Simulation summary

With r2SCAN meta-GGA, we obtain for an O atom (bonded to 1 Ga and 2 Zn; to 1 In, 1 Ga and 2 Zn without the defect; 1.67 Å from the defect) at interstitial H (charge +1; as a hydroxyl; nearest metals Ga at 2.4 Å, In at 2.6 Å, Zn at 2.7 Å, Zn at 2.7 Å and Ga at 2.9 Å) in a-InGaZnO4 cooled at a rate of 3 × 10¹² K/s (remark: not checked against measurements; a learned potential made the glass; without the cell's charged background, about 0.2 eV higher per unit of positive charge; with the core hole its sign may differ) an O 1s binding energy shift in the initial-state approximation, relative to the O mean in the pristine film of -0.17 eV and an O 1s binding energy shift in the initial-state approximation, relative to the same atom without the defect of -0.44 eV.